[PBEsol on r²SCAN+rVV10 geometries] wurtzite Al0.67Sc0.33N(0001) film sandwiched between Ti-terminated TiN(111) electrodes under short-circuit conditions, 8 cation planes thick, ordered alloy with zigzag chains of the rarer cation, rock-salt TiN strained to fit the film, abrupt single-domain model, with Mo in place of the metal of the electrode's first plane at its top interface, polarized away from the top interface (remark: not checked against measurements; the electrode is strained by up to 5.6%; an electrode reconstructed): modification-induced shift of the top electron barrier height relative to the unmodified interface = 0.10 eV
[LDA on r²SCAN+rVV10 geometries] a shorted capacitor of polar (Pca21) Hf0.5Zr0.5O2 (001) between Mo(110) electrodes, 8 cation planes thick, ordered alloy, bcc Mo strained to fit the film, abrupt single-domain model, polarization counted from cubic fluorite, with Nb in place of the metal of the electrode's first plane at its top interface, polarized toward the top interface (remark: not checked against measurements): modification-induced shift of the top electron barrier height relative to the unmodified interface = -0.25 eV